A (010)-oriented surface of Ga₂Al₂N₃As [Cm] (5.1 Å film) was studied in PBE, where its E_vac − E_CBM equals 4.08 eV.

A (100)-oriented surface of TiBrCl [P4/nmm] (11.5 Å film) was studied in TPSS, where its E_vac − E_CBM equals 3.64 eV.

A (010)-oriented surface of orthorhombic vanadia [Pmmn] (5.8 Å film) was studied in r2SCAN, where its E_vac − E_CBM equals 5.17 eV. When V2O5 (Pmmn) is measured, the electron affinity is 6.46 eV.

A (001)-oriented surface of rutile (titania) (4.5 Å film) was studied in PW91, where its E_vac − E_CBM equals 4.18 eV. Experimentally, TiO2 (rutile, P42/mnm) has an electron affinity of 4 eV.

A 2D form of ordered MoTe₁.₂₅Se₀.₇₅ was studied in HSE06 (remark: doubtful), where its E_vac − E_CBM equals 3.76 eV.

Within HSE03, the (11-20) surface of HgMg3S3Se [P3m1] (10.3 Å film) is found to have an E_vac − E_CBM of 3.82 eV.

A (111)-oriented surface of antifluorite dirubidium selenide (4.6 Å film) was studied in PBE+D3(BJ), where its E_vac − E_CBM equals 1.27 eV.

A (001)-oriented surface of trirutile magnesium ditantalate (4.6 Å film) was studied in PBE0@PBE, where its E_vac − E_CBM equals 4.62 eV.